Calculated properties

1. o-HfO2 (space group Pca21), C_O–V_O, charge +1, spin 1/2, on the O site with 4 Hf at a mean 2.18 Å and the O site with 4 Hf at a mean 2.18 Å, about C1 symmetry, nucleus: Hf with 6 O at 2.06 to 2.25 Å and 1 C at 2.32 Å, 2.32 Å from the atom with the most spin: hybrid DFT (HSE06) (remark: this charge is never the stable one; the electron may be partly the host's own; the isotropic part lacks core polarization) ¹⁷⁷Hf principal hyperfine coupling constant (smallest in magnitude) 58.0 MHz, ¹⁷⁷Hf HFC principal value Aii (second largest in magnitude) 58.7 MHz, hafnium-177 hyperfine interaction tensor eigenvalue farthest from zero 77.7 MHz